{"compound": "InCu2Sb(11-20) slab", "space_group": "P-6m2", "system": "12.6 Å thick", "method": "PBE", "WF [eV]": 4.3}
{"compound": "VTaO4(010) slab", "space_group": "Cmmm", "system": "13.3 Å thick", "method": "PBEsol", "WF [eV]": 4.7}
{"compound": "PtPdGeSi(100) slab", "space_group": "Pmn2_1", "system": "7.1 Å thick", "method": "PBEsol", "WF [eV]": 4.7}
{"compound": "CoPtSi4(11-20) slab", "space_group": "R-3m", "system": "7.8 Å thick", "method": "r²SCAN+rVV10", "WF [eV]": 5.2}